Calculated properties

Within r²SCAN, HfAsO₄F in C2/m is found to have an elastic constant (C11) of 226 GPa, an elastic constant (C12) of 52.5 GPa, an elastic constant (C13) of 110 GPa, an elastic constant (C22) of 292 GPa, an elastic constant (C23) of 53.2 GPa and an elastic constant (C33) of 253 GPa. BaCuPdF6 in C2 was studied in r²SCAN, where its elastic constant (C46) equals -8.3 GPa. Li₂Rb₂SiO₄ in P-1 was studied in r²SCAN, where its elastic constant (C44) equals 31.3 GPa, its elastic constant (C55) equals 28.7 GPa, its elastic constant (C66) equals 20.7 GPa, its elastic constant (C14) equals -2.9 GPa, its elastic constant (C15) equals 6.0 GPa and its elastic constant (C16) equals -3.6 GPa. Nb₄SrO₁₁ in P6₃22 was studied in r²SCAN (remark: elastically unstable), where its elastic constant (C11) equals 167 GPa, its elastic constant (C12) equals 219 GPa, its elastic constant (C13) equals 114 GPa, its elastic constant (C33) equals 374 GPa and its elastic constant (C44) equals 86.9 GPa. Within r²SCAN+U, pyroxene NaGe₂VO₆ is found to have an elastic constant (C46) of 2.8 GPa. Ho2FeC4 in Ibam was studied in r²SCAN, where its elastic constant (C11) equals 333 GPa, its elastic constant (C12) equals 146 GPa, its elastic constant (C13) equals 51.0 GPa, its elastic constant (C22) equals 211 GPa, its elastic constant (C23) equals 69.4 GPa and its elastic constant (C33) equals 370 GPa. Within r²SCAN, Zn₅IrSc₆ in Cmmm is found to have an elastic constant (C44) of 79.1 GPa, an elastic constant (C55) of 75.3 GPa and an elastic constant (C66) of 33.1 GPa. Within r²SCAN, BaCaZr2O6 in Cmmm is found to have an elastic constant (C44) of 93.9 GPa, an elastic constant (C55) of 78.0 GPa and an elastic constant (C66) of 81.1 GPa. IrTi₆Sb in Pm-3 was studied in r²SCAN, where its elastic constant (C11) equals 231 GPa, its elastic constant (C12) equals 100 GPa and its elastic constant (C44) equals 39.2 GPa. Within r²SCAN, Sc4Mg5Ag2 in P2/m (remark: elastically unstable) is found to have an elastic constant (C11) of 94.5 GPa, an elastic constant (C12) of 20.0 GPa, an elastic constant (C13) of 42.2 GPa, an elastic constant (C22) of 62.0 GPa, an elastic constant (C23) of 44.9 GPa and an elastic constant (C33) of 101 GPa. Within r²SCAN, Bi₂Ba₂Si₄O₁₃ in C2/c is found to have an elastic constant (C44) of 51.7 GPa, an elastic constant (C55) of 46.8 GPa, an elastic constant (C66) of 18.6 GPa, an elastic constant (C15) of -11.9 GPa, an elastic constant (C25) of -13.2 GPa and an elastic constant (C35) of -8.9 GPa. Ti4W2Al3C3 in C2/c was studied in r²SCAN, where its elastic constant (C44) equals 144 GPa, its elastic constant (C55) equals 144 GPa, its elastic constant (C66) equals 125 GPa, its elastic constant (C15) equals -0.8 GPa, its elastic constant (C25) equals -0.1 GPa and its elastic constant (C35) equals 1.0 GPa. C₁₀H₁₃NOS in P-1 was studied in r²SCAN+rVV10, where its elastic constant (C45) equals 1.8 GPa, its elastic constant (C46) equals 0.2 GPa and its elastic constant (C56) equals 0.1 GPa. Within r²SCAN, RbAuF6 in R-3 is found to have an elastic constant (C11) of 36.2 GPa, an elastic constant (C12) of 11.5 GPa, an elastic constant (C13) of 6.7 GPa, an elastic constant (C33) of 41.7 GPa, an elastic constant (C44) of 5.2 GPa and an elastic constant (C14) of 0.7 GPa. Within r²SCAN+U+rVV10, TiOCl in Pmmn is found to have an elastic constant (C11) of 106 GPa, an elastic constant (C12) of 34.9 GPa, an elastic constant (C13) of 18.7 GPa, an elastic constant (C22) of 220 GPa, an elastic constant (C23) of 16.3 GPa and an elastic constant (C33) of 32.2 GPa. SrAu₂S₄O₁₆ in C2/c was studied in r²SCAN, where its elastic constant (C46) equals 2.4 GPa. Within r²SCAN, Al₂MgCa₂Si₃O₁₂ in P-1 is found to have an elastic constant (C11) of 237 GPa, an elastic constant (C12) of 71.3 GPa, an elastic constant (C13) of 74.2 GPa, an elastic constant (C22) of 250 GPa, an elastic constant (C23) of 77.5 GPa and an elastic constant (C33) of 285 GPa. Sr2MnO3Cl in P4/nmm was studied in r²SCAN+U, where its elastic constant (C11) equals 149 GPa, its elastic constant (C12) equals 70.9 GPa, its elastic constant (C13) equals 42.1 GPa, its elastic constant (C33) equals 67.4 GPa, its elastic constant (C44) equals 44.6 GPa and its elastic constant (C66) equals 80.8 GPa. Al₂Mn in Cmcm was studied in r²SCAN, where its elastic constant (C11) equals 167 GPa, its elastic constant (C12) equals 48.9 GPa, its elastic constant (C13) equals 68.8 GPa, its elastic constant (C22) equals 220 GPa, its elastic constant (C23) equals 53.4 GPa and its elastic constant (C33) equals 186 GPa. Pt₆Pd₅Ta in Immm was studied in r²SCAN, where its elastic constant (C44) equals 99.0 GPa, its elastic constant (C55) equals 113 GPa and its elastic constant (C66) equals 93.5 GPa. Within r²SCAN, GaRuCoZr in F-43m is found to have an elastic constant (C11) of 288 GPa, an elastic constant (C12) of 105 GPa and an elastic constant (C44) of 96.7 GPa. Within r²SCAN, CaCuO₅As in P2₁2₁2₁ is found to have an elastic constant (C11) of 212 GPa, an elastic constant (C12) of 50.0 GPa, an elastic constant (C13) of 37.9 GPa, an elastic constant (C22) of 85.7 GPa, an elastic constant (C23) of 25.5 GPa and an elastic constant (C33) of 95.0 GPa. V₂AuAgS₄ in P-3m1 was studied in r²SCAN, where its elastic constant (C11) equals 122 GPa, its elastic constant (C12) equals 12.9 GPa, its elastic constant (C13) equals 49.8 GPa, its elastic constant (C33) equals 354 GPa, its elastic constant (C44) equals 17.8 GPa and its elastic constant (C14) equals 0.3 GPa. Within r²SCAN+rVV10, C₁₆H₁₁AgF₂N₃O₂P in P-1 is found to have an elastic constant (C44) of 8.4 GPa, an elastic constant (C55) of 25.7 GPa, an elastic constant (C66) of 4.8 GPa, an elastic constant (C14) of -4.0 GPa, an elastic constant (C15) of -8.1 GPa and an elastic constant (C16) of 1.5 GPa.